Computed values

Nb(110) on NaTaO3(001) (orthorhombic perovskite structure)
functional: r2SCAN+rVV10
spacing: 1.30 Å

Ir(001) deposited on MgF$_2$(110)
functional: r2SCAN+rVV10
spacing: 2.22 Å

Ni(001) deposited on LaInO$_3$(100)
functional: r2SCAN+rVV10
spacing: 1.50 Å

Cu(111) deposited on BaO-terminated BaZrO$_3$(001)
functional: r2SCAN+rVV10
spacing: 2.56 Å

Rh(111) deposited on Li$_3$PO$_4$(110)
functional: r2SCAN+rVV10
spacing: 2.21 Å

Ni(111) deposited on PbF$_2$(111)
functional: r2SCAN+rVV10
spacing: 2.04 Å

Os(0001) on KBr(110) (rock salt structure)
functional: r2SCAN+rVV10
spacing: 2.77 Å

W(110) deposited on AlF$_3$(11$\bar{2}$0)
functional: r2SCAN+rVV10
spacing: 2.04 Å

Os(0001) deposited on LiGaO$_2$(100)
functional: r2SCAN+rVV10
spacing: 2.05 Å

Cu(111) deposited on YPO$_4$(100)
functional: r2SCAN+rVV10
spacing: 2.02 Å

Ag(111) deposited on MoO$_3$(100)
functional: r2SCAN+rVV10
spacing: 2.11 Å

Cu(111) on TiO2-ended BaTiO3(001) (cubic perovskite structure)
functional: r2SCAN+rVV10
spacing: 2.19 Å

Ni(111) deposited on ZnO(10$\bar{1}$0)
functional: r2SCAN+rVV10
spacing: 2.00 Å

Ru(0001) deposited on Ca-terminated CaSnO$_3$(010)
functional: r2SCAN+rVV10
spacing: 2.37 Å

Bi(0001) deposited on B$_2$O$_3$(01$\bar{1}$1)
functional: r2SCAN+rVV10
spacing: 3.04 Å

Pt(111) deposited on BaO-terminated BaZrO$_3$(001)
functional: r2SCAN+rVV10
spacing: 2.52 Å

Au(111) deposited on ZrSiO$_4$(100)
functional: r2SCAN+rVV10
spacing: 2.30 Å

TiAl(101) deposited on Hf-terminated SrHfO$_3$(010)
functional: r2SCAN+rVV10
spacing: 1.92 Å

Ir(111) deposited on MgCO$_3$(10$\bar{1}$4)
functional: r2SCAN+rVV10
spacing: 2.40 Å

NiAl(110) deposited on SrHfO$_3$(001)
functional: r2SCAN+rVV10
spacing: 2.05 Å

W(110) deposited on polar orthorhombic hafnia-type ZrO$_2$(110)
functional: r2SCAN+rVV10
spacing: 1.97 Å

CuPd(110) deposited on LiNbO$_3$(11$\bar{2}$0)
functional: r2SCAN+rVV10
spacing: 1.81 Å

RuAl(110) deposited on polar orthorhombic hafnia-type HfO$_2$(210)
functional: r2SCAN+rVV10
spacing: 1.76 Å

Pb(111) deposited on bixbyite-type In$_2$O$_3$(110)
functional: r2SCAN+rVV10
spacing: 2.38 Å

Ni(001) deposited on Y$_2$SiO$_5$($\bar{1}$11)
functional: r2SCAN+rVV10
spacing: 1.71 Å

Pt(111) deposited on SnO2-terminated BaSnO$_3$(001)
functional: r2SCAN+rVV10
spacing: 2.15 Å

Ir(111) deposited on Na$_2$O(110)
functional: r2SCAN+rVV10
spacing: 2.31 Å

Mo(110) deposited on K-terminated KMgF$_3$(001)
functional: r2SCAN+rVV10
spacing: 3.42 Å

Sb(0001) deposited on Li$_2$O(111)
functional: r2SCAN+rVV10
spacing: 3.05 Å

Bi(0001) deposited on LaOCl(001)
functional: r2SCAN+rVV10
spacing: 2.98 Å

Pt3Sn(111) on TiO2(001) (anatase structure)
functional: r2SCAN+rVV10
spacing: 2.28 Å

In(101) deposited on B$_2$O$_3$(01$\bar{1}$1)
functional: r2SCAN+rVV10
spacing: 3.03 Å